Compound & Symmetry & Case & Functional & Remark & E_f [eV] \\
\hline
LaRu & P6_3/mmc & neutral O interstitial (O(i)), vs. pure elements, 32 atoms/cell & r2SCAN+rVV10 & doubtful & -3.95 \\
Sc2Zn2Sn & P4/mbm & neutral Sc-on-Zn antisite, 30-atom cell, from the pure elements & mBEEF & doubtful: it includes the strain energy of another functional's geometry & 1.79 \\
Ca3BPO3 & P6_3/mmc & neutral P antisite on the B site (P(B)), vs. pure elements, 48 atoms/cell & SOGGA & doubtful: it includes the strain energy of another functional's geometry & 1.59 \\
CsAuTeSe2 & C2/c & neutral missing Te atom (v(Te)), vs. pure elements, 30 atoms/cell & HSE06 hybrid DFT & doubtful: it includes the strain energy of another functional's geometry & 0.42 \\
BaLaTe2 & P4/mmm & neutral missing La atom (v(La)), vs. pure elements, 32 atoms/cell & HSE06 hybrid DFT & doubtful: it includes the strain energy of another functional's geometry & 1.25 \\
CaMg2Cu2 & I4/mmm & neutral Ca antisite on the Cu site (Ca(Cu)), vs. pure elements, 25 atoms/cell & DFT (PBEsol) & - & 1.49 \\
Mg5CuZn4 & P4/mmm & neutral missing Mg atom (v(Mg)) (site 3 of 3), vs. pure elements, 40 atoms/cell & DFT (PBEsol) & - & 0.75 \\
NiAu2In & P4/mmm & neutral Ni vacancy, 32-atom cell, from the pure elements & DFT (PBEsol) & - & 0.10 \\
W2TiMoTe8 & P1 & neutral missing Te atom (v(Te)) (site 3 of 4), vs. pure elements, 24 atoms/cell & DFT-LDA & doubtful: it includes the strain energy of another functional's geometry & 3.47 \\
Sc3ZrCo8 & R3m & neutral Sc vacancy (next to 12 Co, 3 Sc and 1 Zr), 36-atom cell, from the pure elements & r2SCAN+rVV10 & - & -1.80 \\
ZnN6 & C2 & neutral missing N atom (v(N)) (site 6 of 8), 42-atom simulation cell, Zn-rich chemical potentials & r2SCAN meta-GGA & - & 0.60 \\
NaBaScSi2O7 & P21/m & neutral O vacancy (site 4 of 5), 24-atom cell, from the pure elements & MACE-MPA-0+D3(BJ) (machine-learned potential) & - & 6.43 \\